formula	space group	system	theory	remark	result	experiment
(11-20)-oriented trigonal Zr4Sb2AsP surface	No. 164	7.7 Å slab	r²SCAN	-	N(E) within ~0.2 eV of EF 0.562 states/eV per atom	-
(110)-oriented orthorhombic Y2CuO4 surface	No. 64	12.3 Å slab	HSE06	-	N(E) within ~0.2 eV of EF 0.146 states/eV per atom	-
AuCu3-type YbIn3	-	-	HISS	-	N(E) within ~0.2 eV of EF 0.312 states/eV per atom; average electron speed at the Fermi level 11.64 10⁵ m/s	-
tetragonal HfPd5In4	No. 123	-	vdW-DF3-opt1	-	N(E) within ~0.2 eV of EF 0.362 states/eV per atom	-
hexagonal Zr4C2SbS	No. 187	-	PBEsol	-	N(E) within ~0.2 eV of EF 0.330 states/eV per atom; shear modulus (VRH average) 88.88 GPa; Hill Young's modulus EH 225.3 GPa; single-crystal elastic constant C11 247.7 GPa; single-crystal elastic constant C12 116.0 GPa; single-crystal elastic constant C13 111.2 GPa	-
PtTe	-	(101) slab, slab thickness of about 14 Å	vdW-DF-cx	-	N(E) within ~0.2 eV of EF 0.099 states/eV per atom	-
(110)-oriented cubic NiAlP surface	No. 216	3.8 Å slab	PBEsol	-	N(E) within ~0.2 eV of EF 0.300 states/eV per atom	-
(100)-oriented monoclinic Zr5Ru surface	No. 12	20.5 Å slab	LDA	-	N(E) within ~0.2 eV of EF 1.250 states/eV per atom	-
Ti3MoCo2Si3	Amm2	(010) surface, 5.4 Å film	PBEsol	-	N(E) within ~0.2 eV of EF 0.870 states/eV per atom; degree of spin polarisation around EF -12.49 %; maximum atom-resolved spin moment 0.478 μ_B	-
(100)-oriented tetragonal BaAgSn surface	No. 129	12.2 Å slab	r2SCAN+SOC	doubtful	N(E) within ~0.2 eV of EF 0.485 states/eV per atom	-
YPd6Zn5	-	(010) film, about 12 Å thick ({110} on the underlying tetragonal axes), with Ni for the outermost Pd	HSE06	-	N(E) within ~0.2 eV of EF 0.340 states/eV per atom	-
tetragonal Hf5Fe4Pd	No. 123	-	HSE06	doubtful	N(E) within ~0.2 eV of EF 0.197 states/eV per atom	-
(010)-oriented orthorhombic CrMoAs2 surface	No. 26	18.7 Å slab	HSE06	-	N(E) within ~0.2 eV of EF 0.410 states/eV per atom	-
(101)-oriented tetragonal La2Rh2Pd surface	No. 127	6.9 Å slab	r2SCAN+SOC	-	N(E) within ~0.2 eV of EF 0.327 states/eV per atom	-
orthorhombic YGeBi	No. 63	-	r²SCAN	-	N(E) within ~0.2 eV of EF 0.336 states/eV per atom	-
tetragonal RuAl8	No. 139	-	LDA	-	N(E) within ~0.2 eV of EF 0.430 states/eV per atom	-
(001)-oriented orthorhombic Y3Co surface	No. 62	9.3 Å slab	r²SCAN	-	N(E) within ~0.2 eV of EF 1.241 states/eV per atom	-
(010)-oriented monoclinic ScZrCoSi2 surface	No. 12	7.7 Å slab	HSE06	-	N(E) within ~0.2 eV of EF 0.465 states/eV per atom	-
(100)-oriented orthorhombic Hf2ZrN surface	No. 65	7.2 Å slab	PBEsol	-	N(E) within ~0.2 eV of EF 0.918 states/eV per atom	-
WAs2	C2/m	(010) surface, 4.9 Å film	HSE06	-	N(E) within ~0.2 eV of EF 0.292 states/eV per atom	-
USb	Fm-3m	-	LDA	-	N(E) within ~0.2 eV of EF 4.068 states/eV per atom; average electron speed at the Fermi level 0.878 10⁵ m/s; degree of spin polarisation around EF 83.87 %; maximum atom-resolved spin moment 2.140 μ_B	ordered moment = 2.82 μB (NaCl type, for U, extrapolated to 0 K, neutron diffraction)
Ni5Cu	P4/mmm	(101) surface, 9.6 Å film	r²SCAN	-	N(E) within ~0.2 eV of EF 1.000 states/eV per atom; degree of spin polarisation around EF -67.91 %; maximum atom-resolved spin moment 0.897 μ_B	-
(100)-oriented orthorhombic ScTiN surface	No. 62	8.0 Å slab	r²SCAN	doubtful: the cells may differ in a second way, such as a distortion that only some of them made, so their differences needn't come from the stated change	N(E) within ~0.2 eV of EF 0.847 states/eV per atom	-
(11-20)-oriented rhombohedral RuPt surface	No. 166	8.1 Å slab	r²SCAN	-	N(E) within ~0.2 eV of EF 1.530 states/eV per atom	-
orthorhombic MoCr	No. 65	-	PBEsol	-	N(E) within ~0.2 eV of EF 0.765 states/eV per atom; average electron speed at the Fermi level 5.549 10⁵ m/s	-
(110)-oriented orthorhombic NbW surface	No. 38	8.3 Å slab	PBEsol	-	N(E) within ~0.2 eV of EF 0.887 states/eV per atom	-
(10-10)-oriented trigonal Co2Ni2Cu surface	No. 164	8.5 Å slab	LDA	-	N(E) within ~0.2 eV of EF 1.128 states/eV per atom; degree of spin polarisation around EF -67.42 %; maximum atom-resolved spin moment 1.910 μ_B	-
(110)-oriented tetragonal AgCu3 surface	No. 123	3.8 Å slab	HSE06	doubtful	N(E) within ~0.2 eV of EF 0.208 states/eV per atom	-
(10-10)-oriented hexagonal Ca3AuIn3Ge2 surface	No. 189	19.0 Å slab	vdW-DF2	-	N(E) within ~0.2 eV of EF 0.340 states/eV per atom	-
orthorhombic TiIr5	No. 65	-	r²SCAN	-	N(E) within ~0.2 eV of EF 0.773 states/eV per atom	-
Y4ZnAl	-	(101) slab, slab thickness of about 10 Å	r²SCAN	-	N(E) within ~0.2 eV of EF 1.192 states/eV per atom	-
ScNi2P2	I4/mmm	(100) surface, 7.4 Å film	HSE06	-	N(E) within ~0.2 eV of EF 0.293 states/eV per atom	-